First-principles data

| Crystal | Symmetry | Theory | Remark | Energy relative to the composition-weighted average of CdAs4 and ZnAs4 in their P21/c forms [meV atom⁻¹] |
|---|---|---|---|---|
| ZnCdAs8 | P-1 | r2SCAN | doubtful: the cell and its end members may not have kept one structure | 2.127 |